Simulation summary

Ti$_{4}$Co$_{7}$Ge$_{6}$ (space group Im-3m)
functional: r2SCAN+SOC
near-Fermi-level density of states (DOS, window half-width ≈ 0.4 eV): 0.740 states/eV per atom

CrMn$_{2}$Co (space group Fm-3m), Fe$_\text{Co}$ center, 1/8 substitution
functional: r2SCAN
remark: doubtful
near-Fermi-level density of states (DOS, window half-width ≈ 0.4 eV): 0.324 states/eV per atom
spin polarization P close to the Fermi level: 81.02 %
net μ$_{spin}$ per cell: 39 Bohr magnetons
largest single-site spin moment (m$_{max}$): 3.377 Bohr magnetons

SrRh2Sn2 (space group Cmme), Bi substituting for Sn (5-fold site), 1 in 12
functional: HSE06
near-Fermi-level density of states (DOS, window half-width ≈ 0.4 eV): 0.468 states/eV per atom

Ca$_{2}$CuO$_{3}$ (space group Immm), Y$_\text{Ca}$ center, 10% Y doping
functional: PBEsol+U
near-Fermi-level density of states (DOS, window half-width ≈ 0.4 eV): 0.172 states/eV per atom

YSn$_{2}$ (space group Fddd)
functional: r2SCAN
near-Fermi-level density of states (DOS, window half-width ≈ 0.4 eV): 0.449 states/eV per atom

FePtPdNi$_{5}$ (space group Pmmm), neutral Pt$_\text{Pd}$ center, periodic cell with 32 atoms
functional: r2SCAN
near-Fermi-level density of states (DOS, window half-width ≈ 0.4 eV): 0.887 states/eV per atom
spin polarization P close to the Fermi level: -64.82 %
net μ$_{spin}$ per cell: 30.94 Bohr magnetons
largest single-site spin moment (m$_{max}$): 3.274 Bohr magnetons

ordered Sn$_{1.5}$Si$_{5.5}$C (space group P3m1), Mg$_\text{Sn}$ center (site 1 of 3), 1/9 substitution
functional: HSEsol
near-Fermi-level density of states (DOS, window half-width ≈ 0.4 eV): 0.073 states/eV per atom

ScTiP (space group P4/nmm), neutral N interstitial, 48-atom cell
functional: r2SCAN+D3(BJ)
near-Fermi-level density of states (DOS, window half-width ≈ 0.4 eV): 0.700 states/eV per atom

La$_{2}$RuCo$_{3}$ (space group P6$_{3}$/mmc), Ir$_\text{Ru}$ center, 1/6 substitution
functional: r2SCAN+SOC
near-Fermi-level density of states (DOS, window half-width ≈ 0.4 eV): 1.194 states/eV per atom

hexagonal NiSe (space group P63/mmc)
functional: r2SCAN
near-Fermi-level density of states (DOS, window half-width ≈ 0.4 eV): 0.667 states/eV per atom

VMo$_{2}$S$_{4}$ (space group P-1), W$_\text{Mo}$ center, 1/8 substitution
functional: r2SCAN
remark: doubtful: the cells may differ in a second way, such as a distortion that only some of them made, so their differences needn't come from the stated change
near-Fermi-level density of states (DOS, window half-width ≈ 0.4 eV): 0.296 states/eV per atom
largest single-site spin moment (m$_{max}$): 2.074 Bohr magnetons

Co3PdFe (space group Cmcm)
functional: PBEsol
near-Fermi-level density of states (DOS, window half-width ≈ 0.4 eV): 1.009 states/eV per atom
spin polarization P close to the Fermi level: -50.09 %
largest single-site spin moment (m$_{max}$): 2.767 Bohr magnetons

monoclinic CoGe (space group C2/m)
functional: r2SCAN+rVV10
near-Fermi-level density of states (DOS, window half-width ≈ 0.4 eV): 0.606 states/eV per atom

D024 TiPt3 (space group P63/mmc), Hf substituting for Ti (site 2 of 2), 1 in 8
functional: r2SCAN
near-Fermi-level density of states (DOS, window half-width ≈ 0.4 eV): 0.453 states/eV per atom

Li$_{5}$Tl$_{2}$ (space group R-3m), neutral v$_\text{Li}$ center (site 2 of 3), periodic cell with 28 atoms
functional: r2SCAN
near-Fermi-level density of states (DOS, window half-width ≈ 0.4 eV): 0.352 states/eV per atom

La$_{3}$Ag$_{2}$Al$_{7}$ (space group R-3m), Pb$_\text{Ag}$ center, 1/8 substitution
functional: HSE06
near-Fermi-level density of states (DOS, window half-width ≈ 0.4 eV): 0.294 states/eV per atom

Pd3Pb2Se2 (space group R-3m)
functional: HSE06
near-Fermi-level density of states (DOS, window half-width ≈ 0.4 eV): 0.276 states/eV per atom

Ca$_{2}$PtAl$_{3}$ (space group P6$_{3}$/mmc), neutral v$_\text{Al}$ center, periodic cell with 36 atoms
functional: MS-PBEl
near-Fermi-level density of states (DOS, window half-width ≈ 0.4 eV): 0.374 states/eV per atom

W$_{4}$AlSe$_{8}$ (space group F-43m)
functional: HSE03
near-Fermi-level density of states (DOS, window half-width ≈ 0.4 eV): 0.553 states/eV per atom

Sr$_{2}$CaPd$_{3}$Sb$_{4}$ (space group P-4m2), neutral Pd$_\text{Sb}$ center (site 2 of 3), periodic cell with 30 atoms
functional: r2SCAN+SOC
near-Fermi-level density of states (DOS, window half-width ≈ 0.4 eV): 0.426 states/eV per atom

BaPd$_{2}$SnSb (space group P4/nmm), neutral v$_\text{Sn}$ center, periodic cell with 30 atoms
functional: PBEsol
near-Fermi-level density of states (DOS, window half-width ≈ 0.4 eV): 0.589 states/eV per atom

AgIn$_{4}$SbSe$_{8}$ (space group R3m)
functional: PBEsol
near-Fermi-level density of states (DOS, window half-width ≈ 0.4 eV): 0.156 states/eV per atom

SrAgAlGa$_{5}$ (space group P4mm)
functional: rMS-RPBEl
near-Fermi-level density of states (DOS, window half-width ≈ 0.4 eV): 0.282 states/eV per atom

Sn2Si5C6Ge (space group R3m)
functional: PBEsol
remark: doubtful: it relaxed to a cell whose proportions differ from the given one's by over 8%
near-Fermi-level density of states (DOS, window half-width ≈ 0.4 eV): 0.105 states/eV per atom